First-principles data

With SevenNet-0+D3(BJ) (machine-learned potential), we obtain for zincblende magnesium sulfide (under uniaxial strain of +1.5% in the [111] direction) a strain energy of 1.260 meV/atom and a uniaxial stress (tension positive) of 1.230 GPa.
Calculations on KLaHfTiO6 (#25) ((100) plane strained biaxially by -1.2%) with MACE-MPA-0 (machine-learned potential) yield a strain energy of 3.315 meV/atom and an avg. in-plane stress (+ = tension) of -3.453 GPa.
Calculations on β-Y2Si2O7 (C2/m) (+0.75% biaxial strain in the (100) plane) with PET-OMat-S (machine-learned potential) yield a strain energy of 0.909 meV/atom and an avg. in-plane stress (+ = tension) of 1.446 GPa.
Calculations on a two-dimensional structure of antimony sulfide (Sb2S3) (ε_biax = -1.5% in plane) with MACE-MPA-0 (machine-learned potential) yield a strain energy of 1.782 meV/atom and an average in-plane stress (tensile positive) of -0.457 N/m.
With LDA, we obtain for orthorhombic tridymite (silica) (#20) (under uniaxial strain of -2.4% in the [100] direction) a strain energy of 1.490 meV/atom and a uniaxial stress (tension positive) of -1.533 GPa.
With LDA, we obtain for Hf2SnSiO8 (#119) ((001) plane strained biaxially by +3%) a strain energy of 22.51 meV/atom and an avg. in-plane stress (+ = tension) of 10.11 GPa.
Calculations on Mn3Co3Sn2 (P4mm) (+2.25% uniaxial strain along [100], other dimensions held) with SevenNet-l3i5 (machine-learned potential) (remark: not the ground state) yield a strain energy of 1.976 meV/atom and a uniaxial stress (tension positive) of 2.156 GPa.
With GGA-PBEsol, we obtain for Pd4Se3S5 (#146) ((10-10) plane strained biaxially by +2%) a strain energy of 4.560 meV/atom and an avg. in-plane stress (+ = tension) of 2.201 GPa.
With GFN1-xTB (tight binding), we obtain for SnGe (#44) ((100) plane strained biaxially by +1.2%) a strain energy of 1.372 meV/atom and an avg. in-plane stress (+ = tension) of 0.762 GPa.
Calculations on wurtzite CdS (P63mc) (+2.4% uniaxial strain along [0001], other dimensions held) with GGA-PBEsol yield a strain energy of 4.158 meV/atom and a uniaxial stress (tension positive) of 2.233 GPa.
Calculations on NiCu2Zn (#123) (under uniaxial strain of -0.8% in the [110] direction) with CHGNet 0.3.0 (machine-learned potential) yield a strain energy of 0.301 meV/atom and a uniaxial stress (tension positive) of -1.071 GPa.
Calculations on w-indium nitride ((0001) plane strained biaxially by -1.5%) with MACE-MPA-0 (machine-learned potential) yield a strain energy of 5.244 meV/atom and an avg. in-plane stress (+ = tension) of -3.522 GPa.
Calculations on Ga4Al2Sb2PN3 (#6) (under uniaxial strain of +0.8% in the [001] direction) with MACE-MPA-0 (machine-learned potential) yield a strain energy of 0.317 meV/atom and a uniaxial stress (tension positive) of 0.674 GPa.
Calculations on lead indium niobate (Pb2InNbO6) (#38) ((100) plane strained biaxially by +1%) with SevenNet-0 (machine-learned potential) yield a strain energy of 0.802 meV/atom and an avg. in-plane stress (+ = tension) of 0.812 GPa.
With GGA-PBEsol, we obtain for Pb3Cd2Se5 (#12) ((001) plane strained biaxially by +2%) a strain energy of 6.397 meV/atom and an avg. in-plane stress (+ = tension) of 2.015 GPa.
With GGA-PBE, we obtain for SrMgSe2 (R-3m) (-0.75% biaxial strain in the (0001) plane) a strain energy of 0.876 meV/atom and an avg. in-plane stress (+ = tension) of -0.722 GPa.
Calculations on Mg2HfSiO6 (R3) (+1.2% uniaxial strain along [0001]) with PET-OMat-S (machine-learned potential) yield a strain energy of 1.044 meV/atom and a uniaxial stress (tension positive) of 2.905 GPa.
With GGA-PBEsol, we obtain for In2GeHfO7 (#8) ((001) plane strained biaxially by -3%) a strain energy of 17.09 meV/atom and an avg. in-plane stress (+ = tension) of -6.389 GPa.
With PET-OMat-S (machine-learned potential), we obtain for ferrous chloride (FeCl2) (#136) ((001) plane strained biaxially by -0.8%) (remark: not the ground state) a strain energy of 0.420 meV/atom and an avg. in-plane stress (+ = tension) of -0.404 GPa.
With GGA-PBE, we obtain for niobium phosphide (NbP) (#109) ((001) plane strained biaxially by +1%) a strain energy of 3.138 meV/atom and an avg. in-plane stress (+ = tension) of 3.171 GPa.
With PBE+D3(BJ), we obtain for CdZnSe2 (#160) ((0001) plane strained biaxially by +4.5%) (remark: doubtful: it includes the strain energy of another functional's geometry) a strain energy of 25.88 meV/atom.
With PET-OMAD-S (machine-learned potential), we obtain for W6Ag (#69) ((100) plane strained biaxially by -1.6%) a strain energy of 8.609 meV/atom and an avg. in-plane stress (+ = tension) of -5.578 GPa.
With PET-MAD-S 1.6 (machine-learned potential), we obtain for MgZnO2 (P3m1) (+1% biaxial strain in the (0001) plane) a strain energy of 1.411 meV/atom and an avg. in-plane stress (+ = tension) of 1.875 GPa.
Calculations on Cu3TaAs2I2 (#35) ((010) plane strained biaxially by -1.5%) with PET-MAD-S 1.6 (machine-learned potential) yield a strain energy of 2.424 meV/atom and an avg. in-plane stress (+ = tension) of -1.042 GPa.
With PET-MAD-S 1.6 (machine-learned potential), we obtain for a sheet of WMo3S8 (+4.5% uniaxial strain along a shortest lattice vector) a strain energy of 22.03 meV/atom and a 2D uniaxial stress σ (positive in tension) of 5.158 N/m.
Calculations on TiCo6Ge6 (#191) ((11-20) plane strained biaxially by +2%) with MACE-MPA-0 (machine-learned potential) yield a strain energy of 10.96 meV/atom and an avg. in-plane stress (+ = tension) of 6.458 GPa.
Calculations on Sc2V2GeSi (#99) (under uniaxial strain of -2% in the [100] direction) with PET-OMat-S (machine-learned potential) yield a strain energy of -0.334 meV/atom and a uniaxial stress (tension positive) of 0.198 GPa.
With PET-OMAD-S (machine-learned potential), we obtain for YSc2InN4 (#10) ((001) plane strained biaxially by +2.4%) a strain energy of 16.31 meV/atom and an avg. in-plane stress (+ = tension) of 8.717 GPa.
Calculations on Mo4S3Se5 (#156) ((0001) plane strained biaxially by +1.6%) with MACE-MPA-0+D3(BJ) (machine-learned potential) yield a strain energy of 7.662 meV/atom and an avg. in-plane stress (+ = tension) of 3.802 GPa.
Calculations on SnSiO4 (Cmmm) (+1.5% biaxial strain in the (010) plane, other dimensions held) with PW91 yield a strain energy of 9.315 meV/atom and an avg. in-plane stress (+ = tension) of 9.159 GPa.
With GGA-PBEsol, we obtain for HgZnSSe (#156) ((11-20) plane strained biaxially by +1%) a strain energy of 1.292 meV/atom and an avg. in-plane stress (+ = tension) of 0.942 GPa.
Calculations on In5Bi3 (I4/mcm) (-0.75% uniaxial strain along [110]) with SevenNet-0 (machine-learned potential) yield a strain energy of 0.044 meV/atom and a uniaxial stress (tension positive) of -0.055 GPa.